DFT results

ordered Hf0.5Zr0.5O2 (space group P-1), Ti interstitial, alloy with an ordered atomic arrangement
functional: DFT (r2SCAN)
distance from the Ti atom to its nearest neighbour, O (charge -1): 2.04 Å
distance from the Ti atom to its nearest neighbour, O (charge -2): 2.05 Å